Simulation summary

compound & symmetry & system & theory & remark & highest phonon wavenumber at q = 0 (without LO–TO splitting) [cm⁻¹] \\
\hline
In$_{5}$AlP$_{6}$ & #156 & - & GFN1-xTB (tight binding) & without LO-TO splitting & 376 \\
Y$_{2}$ZrScP$_{2}$ & #71 & ε$_{biax}$ = +1.6% in the (001) plane & PET-OMAD-S (machine-learned potential) & without LO-TO splitting & 263 \\
Rb$_{2}$PdAsP & #11 & ε$_{biax}$ = +2.4% in the (001) plane & r²SCAN & without LO-TO splitting & 404 \\
H3OI & R3m & - & LDA & doubtful: it relaxed to a cell whose proportions differ from the given one's by over 8%; without LO-TO splitting & 2852 \\
WNi6Zn & P4/mmm & - & PBEsol & without LO-TO splitting & 284 \\
WPdPt & #63 & ε$_{biax}$ = +3.6% in the (100) plane & r²SCAN & without LO-TO splitting & 196 \\
Sc$_{6}$CuP$_{2}$ & #189 & - & PBEsol & without LO-TO splitting & 283 \\
Pd$_{8}$Ga & #139 & - & r²SCAN & without LO-TO splitting & 210 \\